Computed values

compound & space group & case & theory & remark & result \\
\hline
interstitial Li in amorphous SnO2 & - & charge +1, Fermi level at mid-gap, mean over cells' lowest sites & PBEsol on r²SCAN geometries & not checked against measurements; a learned potential made the glass & solution energy with respect to elemental bulk Li -4.32 eV; solution energy referenced to the isolated Li atom -5.99 eV \\
HfO2 in the polar orthorhombic Pca2_1 structure with Y replacing 12.5% and Si replacing 6.25% of the cations, charge-balanced by vacancies on 3.12% of the O sites & - & stress-free, one quasi-random Hf26Y4Si2O62 cell, single domain, axis 1 the long one and 3 along the polarization as counted from fluorite & LDA & not checked against measurements & piezoelectric coefficient d31 -3.7 pm/V; piezoelectric coefficient d32 -2.2 pm/V; piezoelectric coefficient d15 0.2 pm/V; piezoelectric coefficient d24 11.1 pm/V \\
breakdown of CCCC already adsorbed on ruthenium (0001) into CCC* and adsorbed C & - & - & rev-vdW-DF2 & this method missed its lab check & activation energy from the adsorbed reactant 1.05 eV \\
an isolated pair of neutral Nb and Sb atoms & - & lowest electronic state found, relative to the separate atoms & scalar-relativistic r²SCAN & not checked against measurements & pair potential V(r) at r = 2.4 Å -2.389 eV \\
Ge(100)-(2×1):H,OH (one of each per dimer, OH at the same end of every dimer in a row) & - & band of the bend of OH bonded to Ge (4 modes per cell) at the reacting site before the step O-H* + HfCl4 → O-HfCl3* + HCl, 1.3 nm² cell & PBEsol & not checked against measurements; rough, from few k-points & total in-plane IR intensity per cell (both components added) 930 km/mol \\
Mg/Zr co-substituted wurtzite-type AlN with cation fractions x_Mg = 12.5% and x_Zr = 12.5% and the dopants fully segregated to every second cation plane normal to [0001] & - & stress-free, Al36Mg6Zr6N48 cell, single domain & HSE06 & not checked against measurements & second-order elastic constant C11 326 GPa; second-order elastic constant C12 135 GPa; second-order elastic constant C13 117 GPa; second-order elastic constant C33 283 GPa; second-order elastic constant C44 97 GPa \\
the reaction Rh(cod)Cp(g) + 69/4 O2(g) → Rh(s) + 13 CO2(g) + 17/2 H2O(g) & - & cod: 1,5-cyclooctadiene & ωB97M(2) with measured sublimation enthalpies & the same calculation in ωB97M-V missed its lab check & ΔrH(298 K) -74.83 eV \\
Al3 Sc1 & #221 & V_Al–Cl complex, Cl next to 8 Al and 4 Sc & r²SCAN+rVV10 on rescaled r²SCAN geometries & not checked against measurements & interstitial Cl–vacancy binding energy without zero-point correction (positive = attractive) 3.49 eV; zero-point-corrected vacancy binding energy E_bind of interstitial Cl (ZPE from r2SCAN, positive when binding is favorable) 3.52 eV \\
gaseous AlMe(SiH3) & - & name: methyl(silyl)aluminium & ωB97M-V without VV10//ωB97X-D3(BJ) & not checked against measurements & average static electronic dipole polarizability 13.5 Å³ \\
gas-phase dissociation GaHEt2 → GaHEt + C2H5 & - & - & CCSD(T)//ωB97X-D3(BJ) & not checked against measurements & D_0 3.05 eV \\
hydroxylated monoclinic ZrO2(-111), with 4.5 bridging OH per nm² & - & reaction O-[C4H12NSi]* + MoO2Cl2 → O-MoOCl2(O[C4H12NSi])* at a full inhibitor layer of bis(dimethylamino)dimethylsilane (bound by SiMe2(NMe2)2 + H* → SiC4H12N* + C2H7N; 2.3 per nm²), 1.33 nm² cell & optB88-vdW//r²SCAN+rVV10 & not checked against measurements; the reference layer relaxed to a lower form; the top may be a constrained point on the way into the layer & apparent activation energy relative to the separated reactants 1.53 eV \\
quartz-type GeO2 & - & Mo substituting for Ge (Mo_Ge) & HSE06 & less sure for a partly filled d or f shell; the host's gap may be too narrow & (2+/1+) defect level above the top of the valence band 2.70 eV; (2+/1+) defect level below the bottom of the conduction band 3.15 eV; (1+/0) defect level above the top of the valence band 3.97 eV; (1+/0) defect level below the bottom of the conduction band 1.89 eV \\
gaseous NiO2 & - & name: nickel dioxide & ωB97X-D3(BJ) & a ground state's spin is unsure & vibrational wavenumber in the harmonic approximation (mode 1 out of 4, lowest first) 115 1/cm; vibrational wavenumber in the harmonic approximation (mode 2 out of 4, lowest first) 225 1/cm; vibrational wavenumber in the harmonic approximation (mode 3 out of 4, lowest first) 610 1/cm; vibrational wavenumber in the harmonic approximation (mode 4 out of 4, lowest first) 631 1/cm \\
aqueous [Ta(C2F3O2)(OH)4(H2O)] & - & distorted octahedral, singlet, ligand bound by 1 carboxyl O; ligand, in any protonation state: trifluoroacetate & B3LYP-D4/C-PCM with no outer waters & - & length of the O–H bond to the most positive H atom 0.972 Å; zero-point energy correction 272.3 kJ/mol; CN(Ta) 6 \\
m-HfO2 & - & As substituting for Hf (As_Hf), in its lowest form at each charge & r2SCAN & not checked against measurements & (1+/1-) defect level above the top of the valence band 1.57 eV; pressure coefficient of the (+1/-1) transition level relative to the valence band maximum 35 meV/GPa; linear pressure coefficient of E_CBM − ε(+1/-1) -30 meV/GPa \\
Ga1 In1 O4 Zn1 & #10 & Sn-vacancy pair (Sn_In–V_In), Ga and Zn ordered in rows, charge -1, spin 1/2, on the In site with 6 O at a mean 2.19 Å and the In site with 6 O at a mean 2.19 Å, about C1 symmetry, nucleus: Zn with 5 O at 1.97 to 2.20 Å, 2.02 Å from the atom with the most spin & HSE06 & the isotropic part lacks core polarization & ⁶⁷Zn principal hyperfine coupling constant (smallest in magnitude) -13.6 MHz; zinc-67 hyperfine interaction along the principal axis of intermediate coupling strength -19.2 MHz; ⁶⁷Zn HFC tensor eigenvalue of greatest magnitude -19.6 MHz \\
Ba1 Pb3 & #166 & r2SCAN structure & r²SCAN + spin-orbit coupling & - & product of bulk resistivity and electron mean free path for current along a, with constant mean free path 41.7 ×10⁻¹⁶ Ω m²; (ρ₀λ)_c, constant mean free path 22.3 ×10⁻¹⁶ Ω m²; ρλ product (constant mean free path, from the direction-averaged conductivity) 32.3 ×10⁻¹⁶ Ω m² \\
amorphous Si3N4 with 4.3 NH2 and 4.3 NH per nm² & - & reaction Ru(dmbd)(CO)3 → RuC9H10O3(NH2)* (in which the surface's Si-N bond parts, with what it took from the surface in brackets; Ru(dmbd)(CO)3 = tricarbonyl(2,3-dimethylbutadiene)ruthenium), 1.16 nm² cell, gas at 10 Pa & transition-state theory on rev-vdW-DF2//r²SCAN+rVV10 & this method missed its lab check on sticking probabilities; its edge-sharing tetrahedra may be unusually reactive; one patch of a glass that a learned potential made; the slab has a lower form; with estimated vibrations & log10(k/s⁻¹) from the adsorbed state at 250 °C -5.3 \\
diamond cubic Si & Fd-3m & Ga on Si's site next to interstitial C, net spin 1 μB at charge 0 and 0 μB at charge -1, in a metastable form at charge 0 & HISS & this method missed its lab check & (0/1-) defect level above the top of the valence band 0.89 eV; (0/1-) defect level below the bottom of the conduction band 0.53 eV \\
(110) facet of MgF2 & - & ligand transfer F* + Al(CH3)3 → CH3* + AlF(CH3)2, which hands CH3 to a top Mg atom (originally bonded to 5 F), 1.58 nm² cell & r²SCAN+rVV10 & - & zero-point correction to the adsorption energy before reaction 0.02 eV; ZPVE correction to ΔE_rxn (separated products relative to separated reactants) 0.01 eV \\
wurtzite-structure AlN containing 16.7 at.% zinc and 16.7 at.% zirconium relative to total cations & - & (0001) film at 0% biaxial strain, one quasi-random Al32Zn8Zr8N48 cell & r²SCAN+rVV10 & not checked against measurements & c-axis longitudinal acoustic velocity with piezoelectric stiffening 8.42 km/s \\
gas-phase reaction In(dmap)3 → In(dmap)2 + dmap & - & dmap: 1-dimethylamino-2-propoxo & r²SCAN-D4//PBE0-D3(BJ) & not checked against measurements & bond dissociation enthalpy (BDE) at 298 K 301.9 kJ/mol \\
NiSi & Pnma & randomly placed Pt atoms on Ni sites, 3.1 per 100 lattice sites, or 6% of the Ni sites & r²SCAN on PBEsol geometries & - & density of states at the Fermi level 0.26 states/(eV atom) \\
anatase TiO2 & - & Fe substituting for Ti (Fe_Ti), charge -1, spin 5/2, about D2d symmetry, nucleus: Ti with 6 O at 1.90 to 2.00 Å, 3.03 Å from the atom with the most spin, mean of 4 alike & HSE06 & hardly checked against measurements for such a metal & ⁴⁷Ti principal hyperfine coupling constant (smallest in magnitude) -0.11 MHz; principal value of A(⁴⁷Ti) with the second-largest magnitude -0.20 MHz; ⁴⁷Ti principal hyperfine coupling constant (largest in magnitude) -0.66 MHz; core correction A1c to the isotropic ⁴⁷Ti HFCC 0.04 MHz \\
wurtzite GaN alloyed with Lu at 8.33% of the cation sites & - & (0001) film at +3% biaxial strain, one quasi-random Ga44Lu4N48 cell, single domain & r2SCAN & not checked against measurements & second-order elastic constant C11 282 GPa; second-order elastic constant C12 94 GPa; second-order elastic constant C13 92 GPa; second-order elastic constant C33 287 GPa; second-order elastic constant C44 95 GPa \\
diamond (C) & - & vacancy-vacancy pair (V_C–V_C), in its lowest form at each charge & DD-r²SCAN & the spin is unsure & relaxation volume in charge state 0 0.4 Å³; min. slope of formation energy vs. (001) biaxial tensile strain across orientational variants of the defect, charge 0 -123 meV/%; max. slope of formation energy vs. (001) biaxial tensile strain across orientational variants of the defect, charge 0 33 meV/%; dE_f/dε for uniaxial stress ∥ [110] (ε > 0 in tension, q = 0, min. over orientations) -116 meV/%; strain derivative of the defect formation energy for uniaxial stress along [110] (tensile strain positive), charge state 0, maximum over defect orientations 55 meV/% \\
gaseous NEt & - & name: ethylnitrene & r²SCAN-D4//ωB97X-D3(BJ) & this method's mean absolute error is over its lab check's limit & electron affinity (adiabatic) 0.29 eV \\
RuH2(PF3)3(a) → RuH2(PF3)2(a) + PF3(a) on the (110) face of CsCl-prototype RuSi terminated by both Ru and Si & - & - & r²SCAN+rVV10//rev-vdW-DF2 & this method puts whole depositions too far uphill & ΔEr (each adsorbed species calculated separately) -0.60 eV \\
aqueous conversion of [MoO2(C9H6NO)(OH)(H2O)] (distorted octahedral, singlet, ligand bound by 1 phenolic O and 1 ring N) to [MoO2(C9H6NO)(OH)] (trigonal bipyramidal, singlet, ligand bound by 1 phenolic O and 1 ring N) & - & balanced by liquid water; ligand, in any protonation state: 8-hydroxyquinolinate & ωB97M-V/SMD//B3LYP-D4 with no outer waters & not checked against measurements & ΔG°(25 °C) 0.9 kJ/mol \\
gas-phase ion-pair formation e⁻ + SiH2(OiPr) → SiH2⁻ + OiPr⁺ (rearranged) + e⁻ & - & - & CCSD(T)//ωB97X-D3(BJ) & not checked against measurements & thermochemical onset at 0 K 8.40 eV \\
NH2 adsorbed on Mo(110) precovered with 1.7 (Cp) per nm² & - & 1.75 nm² cell & rev-vdW-DF2 & - & Bader net charge Q_ads -0.53 e; Δφ on adsorption -0.11 eV; highest harmonic vibrational frequency of the adsorbate 3397 1/cm \\
HfO2/SiO2 on (001) Si0.75Ge0.25 coherently strained to silicon & - & Si atom (bonded to 1 H at 1.46 Å and 3 O at 1.61 to 1.62 Å; bonded to the added H; 2.9 Å into the amorphous SiO2 from the SiO2/HfO2 interface nearest the channel's upper face) at interstitial H (charge -1; 2.2 Å into the amorphous SiO2 from the Si0.75Ge0.25/SiO2 interface at the channel's upper face) in a stack & PBEsol ΔSCF on HSE06 geometries & atoms' shifts narrowly missed their lab check; one small model of the interface; the alloy is an ordered stand-in; includes a wider rearrangement of the stack; atoms move off their sites; without the defect, a final state kept from drawing electrons into an empty level; the frozen core made Si's shifts 12% too large in test molecules & ΔEB(Si 2p) relative to the same atom in the defect-free system -0.33 eV; Si 2p core-level shift in the initial-state approximation, with respect to the same atom in the absence of the defect -0.36 eV; ΔEB^final(Si 2p), screening term only, vs. the same atom without the defect 0.03 eV \\